Calculations on a (001)-oriented GeSiO4 surface (P21/c) (9.4 Å slab) with r2SCAN meta-GGA yield a computed lowest direct bandgap of 3.257 eV. With HSE06@PBE, we obtain for the (010) surface of In3Al2P4Sb (Cm) (6.2 Å film) a computed lowest direct bandgap of 1.289 eV.